Computed values

crystal & symmetry & experimental value & method & result \\
\hline
Hf4CoAuP2 & Pm & - & r2SCAN & 3p-projected electron count per P site in the occupied bands 3.8; DOS-weighted average of E − EF over occupied P 3p states -4.53 eV \\
Ni8In2P & P4/mmm & - & r2SCAN & CIE L* 82; CIE a* -1; CIELAB b* 9; CIE 1976 a,b chroma 9 \\
La3NiRh2Sn3 & P-62m & - & r2SCAN & modulus of rigidity 40.4 GPa; tensile modulus 106 GPa; Poisson's ratio 0.31; volumetric mass density 8.45 g/cc; bulk modulus under hydrostatic loading 95.2 GPa; elastic anisotropy (universal index) 0.10 \\
yttrium orthoaluminate & R-3c & YAlO3 (GdFeO3-type perovskite, Pnma): bulk modulus 192 GPa (isothermal, from high-pressure compression) & r2SCAN & bandgap pressure coefficient αP 7.3 meV/GPa; calculated ∂Eg/∂(ln V) -1.54 eV; calculated change in the smallest direct energy gap per unit volumetric strain -1.60 eV; bulk modulus under hydrostatic loading 210 GPa \\
C12H16Cl2O2 & P21/c & - & r²SCAN+rVV10 & effective electron mass at 2° to the a direction 4.7 m_0; b-axis electron effective mass 9.0 m_0 \\
Pd2PtAg & R3m & - & r2SCAN & E_form -0.03 eV atom⁻¹ \\
La2IrCu2 & C2/m & - & r2SCAN & average Bader volume of La 23.5 Å3; average Bader volume of Ir 26.6 Å3; average Bader volume of Cu 20.5 Å3 \\
La2Au5Al3 & Ibam & - & r2SCAN & V/N 21.2 Å³ per atom \\
FeNiPd6 & P4/mmm & - & r2SCAN & mean Bader effective charge QB of Fe 0.87 e; mean Bader effective charge QB of Ni 0.40 e; mean Bader effective charge QB of Pd -0.21 e \\
Ba12Pt5Ag & C2/m & - & r²SCAN+rVV10 & E_form -0.58 eV atom⁻¹ \\
Rb2CaHgF6 & Fm-3m & - & r2SCAN & 4p-projected electron count per Rb site in the occupied bands 6.0; centroid of the occupied Rb 4p PDOS (E_VBM = 0) -8.29 eV; 5d-projected electron count per Hg site in the occupied bands 9.9; centroid of the occupied Hg 5d PDOS (E_VBM = 0) -3.49 eV; 2p-projected electron count per F site in the occupied bands 5.8; centroid of the occupied F 2p PDOS (E_VBM = 0) -1.94 eV \\
C5H4MnN2O5 & P21 & - & r²SCAN+rVV10 & 2p-projected electron count per N site in the occupied bands 3.5; centroid of the occupied N 2p PDOS (E_VBM = 0) -6.30 eV; 1s-projected electron count per H site in the occupied bands 0.5; centroid of the occupied H 1s PDOS (E_VBM = 0) -8.86 eV \\
cubic SrVO3 & - & - & r2SCAN & Curie–Weiss temperature 557 K \\
Sn & I4/m & - & r2SCAN & bulk resistivity times mean free path along the axis where the product is largest 10.3 ×10⁻¹⁶ Ω m² \\
Cs3Ac3PuS8 & R-3m & - & r²SCAN+rVV10 & magnetic moment 0.27 Bohr magnetons per atom \\
SrMgAgGe2 & I-4m2 & - & r2SCAN & abs(CQ) for Ge 34.7 MHz; highest-frequency Ge NQR line 5.58 MHz \\